crystal & symmetry & case & method & remark & calculated direct band gap [eV] \\
\hline
HfTi2SiC4 & P3m1 & (11-20) surface, 8.4 Å film & HSE06 & - & 1.457 \\
CaPb$_{4}$S$_{5}$ (001) & #71 & 10.4 Å film & HSEsol & - & 1.251 \\
niobium oxide arsenate (100) & #85 & 9.9 Å film & HSE06 & - & 4.044 \\
Pb$_{5}$Se$_{2}$Te$_{3}$ (100) & #71 & 8.9 Å film & HISS & doubtful: the cells may differ in a second way, such as a distortion that only some of them made, so their differences needn't come from the stated change & 1.518 \\